First-principles data

GGA-PBEsol run on Cu3PTe2S2 in Pc finished: heat of formation = -0.12 eV/atom